At the ωB97X-D3(BJ) level, gaseous SnMe3(OSiH3)⁻ (doublet, anion of: trimethyl(siloxo)tin) (remark: the ion is at best metastable) shows a minimum Sn–C distance between central atom and ligand of 2.171 Å, a largest Sn–C separation between centre and ligand of 2.267 Å, a distance between the tin and oxygen atoms of 2.219 Å, a minimum bond angle θ(C–Sn–C) of 97 degrees, a ∠(C–Sn–C)_max of 103 degrees and a smallest C–Sn–O bond angle of 91 degrees. At the PBE0-D3(BJ) level, gaseous SnCpMe3 shows a minimum Sn-C distance from the central atom to a ligand of 2.134 Å, a maximum centre–ligand Sn–C bond distance of 3.627 Å, a central Sn atomic charge from intrinsic atomic orbitals of 1.22 e and a QTAIM atomic charge q(Sn) at the central atom of 1.61 e. At the ωB97X-D3(BJ) level, gaseous SnEt2Cl2⁺ (doublet, cation of: dichlorodiethyltin) shows a minimum Sn–C distance between central atom and ligand of 2.122 Å, a largest Sn–C separation between centre and ligand of 2.416 Å, a distance from the tin centre to a ligand chlorine atom of 2.265 Å, an angle subtended at Sn by two C atoms of 102 degrees, a smallest C–Sn–Cl bond angle of 99 degrees and a ∠(C–Sn–Cl)_max of 122 degrees.